{"formula": "Sr2Rh", "case": "(111) film, about 8 Å thick, with Ca for the outermost Sr", "xc": "GGA-PBEsol", "N(E) within ~0.2 eV of E_F [states/eV per atom]": 0.996}
{"formula": "cubic WMn2Ga", "sg": "Fm-3m, no. 225", "case": "(110) surface plane, 4.1-Å-thick slab", "xc": "GGA-PBEsol", "N(E) within ~0.2 eV of E_F [states/eV per atom]": 0.941, "spin polarisation in the vicinity of the Fermi level [%]": -9.14, "maximum local spin moment [Bohr magnetons]": 1.839}
{"formula": "tetragonal TaNbPd", "sg": "P4/nmm, no. 129", "case": "(100) surface plane, 4.9-Å-thick slab", "xc": "r²SCAN", "N(E) within ~0.2 eV of E_F [states/eV per atom]": 1.018}
{"formula": "orthorhombic MnAu2Sn6", "sg": "Immm, no. 71", "case": "(110) surface plane, 11.1-Å-thick slab", "xc": "GGA-PBEsol", "N(E) within ~0.2 eV of E_F [states/eV per atom]": 0.498, "spin polarisation in the vicinity of the Fermi level [%]": -11.89, "maximum local spin moment [Bohr magnetons]": 3.052}
{"formula": "monoclinic ZrVTe4", "sg": "P2/m, no. 10", "case": "two-dimensional crystal, number of layers: 1", "xc": "r2SCAN+D3(BJ)", "remark": "doubtful", "N(E) within ~0.2 eV of E_F [states/eV per atom]": 0.361, "spin polarisation in the vicinity of the Fermi level [%]": 50.03}
{"formula": "Y2C", "sg": "Fd-3m", "case": "(001) surface, 7.7 Å film", "xc": "r2SCAN+SOC", "N(E) within ~0.2 eV of E_F [states/eV per atom]": 0.589}
{"formula": "hexagonal Zr2Ga", "sg": "P6_3/mmc, no. 194", "case": "(10-10) surface plane, 12.5-Å-thick slab", "xc": "HSE", "N(E) within ~0.2 eV of E_F [states/eV per atom]": 0.953}
{"formula": "tetragonal SrInP", "sg": "P4/nmm, no. 129", "case": "(100) surface plane, 10.7-Å-thick slab", "xc": "r²SCAN", "N(E) within ~0.2 eV of E_F [states/eV per atom]": 0.344}
{"formula": "VRh", "case": "film, in (001) orientation,, thickness ≈ 13 Å, indices referred to the ordered cell, Ir substituted for the outermost Rh", "xc": "GGA-PBEsol", "N(E) within ~0.2 eV of E_F [states/eV per atom]": 1.016}
{"formula": "cubic AuZnGe", "sg": "F-43m, no. 216", "case": "(110) surface plane, 10.7-Å-thick slab", "xc": "HSE", "N(E) within ~0.2 eV of E_F [states/eV per atom]": 0.223}
{"formula": "tetragonal MgHf2Zr", "sg": "P4mm, no. 99", "case": "(110) surface plane, 10.9-Å-thick slab", "xc": "rev-vdW-DF2", "N(E) within ~0.2 eV of E_F [states/eV per atom]": 1.198}
{"formula": "Au4Ag3In2", "case": "film, in (001) orientation,, thickness ≈ 8 Å, indices referred to the ordered cell, Sn substituted for the outermost Ag", "xc": "SG4", "N(E) within ~0.2 eV of E_F [states/eV per atom]": 0.366}
{"formula": "tetragonal Ti2Rh", "sg": "I4/mmm, no. 139", "case": "(001) surface plane, 9.7-Å-thick slab", "xc": "HSEsol", "N(E) within ~0.2 eV of E_F [states/eV per atom]": 1.016}
{"formula": "hexagonal Ru5Ir", "sg": "P-62m, no. 189", "case": "(10-10) surface plane, 16.2-Å-thick slab", "xc": "GGA-PBEsol", "N(E) within ~0.2 eV of E_F [states/eV per atom]": 1.163}
{"formula": "Ta4GeSi", "case": "film, in (101) orientation,, around 8 angstroms thick, outermost germanium swapped out for titanium", "xc": "r²SCAN", "N(E) within ~0.2 eV of E_F [states/eV per atom]": 0.634}
{"formula": "NaCl-type InSe", "case": "(001) surface plane, 8.7-Å-thick slab", "xc": "TASK", "N(E) within ~0.2 eV of E_F [states/eV per atom]": 0.371}
{"formula": "Al5Se8", "case": "film, in (001) orientation,, around 10 angstroms thick, outermost selenium swapped out for sulfur", "xc": "TM", "N(E) within ~0.2 eV of E_F [states/eV per atom]": 0.255}
{"formula": "monoclinic HfTi2VSe8", "sg": "P2/m, no. 10", "case": "two-dimensional crystal, 2-layer", "xc": "r²SCAN", "N(E) within ~0.2 eV of E_F [states/eV per atom]": 0.308, "spin polarisation in the vicinity of the Fermi level [%]": 71.68, "maximum local spin moment [Bohr magnetons]": 1.408}
{"formula": "rhombohedral PdAuBi6", "sg": "R-3, no. 148", "case": "(11-20) surface plane, 10.5-Å-thick slab", "xc": "HSE", "N(E) within ~0.2 eV of E_F [states/eV per atom]": 0.328}
{"formula": "CaNi2Ga", "sg": "P63/mmc", "xc": "r²SCAN", "N(E) within ~0.2 eV of E_F [states/eV per atom]": 0.601}
{"formula": "cubic TbHg", "sg": "Pm-3m, no. 221", "xc": "r²SCAN", "N(E) within ~0.2 eV of E_F [states/eV per atom]": 4.048, "average electron speed at the Fermi level [10⁵ m/s]": 0.959, "spin polarisation in the vicinity of the Fermi level [%]": -67.42, "maximum local spin moment [Bohr magnetons]": 5.797}
{"formula": "monoclinic Bi3Sb2Te2", "sg": "C2/m, no. 12", "xc": "r²SCAN", "N(E) within ~0.2 eV of E_F [states/eV per atom]": 0.283}
{"formula": "B19 VPt", "sg": "Pmma, no. 51", "case": "(001) surface plane, 19.0-Å-thick slab", "xc": "r²SCAN", "N(E) within ~0.2 eV of E_F [states/eV per atom]": 1.060}
{"formula": "tetragonal Zr2Ge", "sg": "P4/nmm, no. 129", "case": "(001) surface plane, 7.7-Å-thick slab", "xc": "HSE", "N(E) within ~0.2 eV of E_F [states/eV per atom]": 0.995}
{"formula": "tetragonal Ir2PdGa3", "sg": "P4/mmm, no. 123", "case": "(110) surface plane, 10.3-Å-thick slab", "xc": "WC", "N(E) within ~0.2 eV of E_F [states/eV per atom]": 0.405}
{"formula": "monoclinic FePdSb4", "sg": "P2_1/c, no. 14", "case": "(001) surface plane, 12.8-Å-thick slab", "xc": "GGA-PBEsol", "N(E) within ~0.2 eV of E_F [states/eV per atom]": 0.547}
{"formula": "tetragonal ScMn2Ga4", "sg": "I4/mmm, no. 139", "case": "(101) surface plane, 4.0-Å-thick slab", "xc": "GGA-PBEsol", "N(E) within ~0.2 eV of E_F [states/eV per atom]": 1.138, "spin polarisation in the vicinity of the Fermi level [%]": -27.40, "maximum local spin moment [Bohr magnetons]": 3.335}
{"formula": "tetragonal Sc5Ag4Al", "sg": "P4/mmm, no. 123", "case": "(110) surface plane, 7.2-Å-thick slab", "xc": "r²SCAN", "N(E) within ~0.2 eV of E_F [states/eV per atom]": 1.005}
{"formula": "tetragonal Sc2HfRu3", "sg": "P4/mmm, no. 123", "xc": "SCAN+rVV10", "N(E) within ~0.2 eV of E_F [states/eV per atom]": 0.540}
{"formula": "trigonal Ca2Pd6Sn", "sg": "P-3m1, no. 164", "case": "(0001) surface plane, 6.0-Å-thick slab", "xc": "HSE", "N(E) within ~0.2 eV of E_F [states/eV per atom]": 0.208}
{"formula": "orthorhombic La3Pd3Ge", "sg": "Imm2, no. 44", "xc": "r2SCAN+SOC", "N(E) within ~0.2 eV of E_F [states/eV per atom]": 0.547}
{"formula": "Mg2Y3Au2AgIn", "sg": "Amm2", "case": "(110) surface, 7.7 Å film", "xc": "HSE", "N(E) within ~0.2 eV of E_F [states/eV per atom]": 0.569}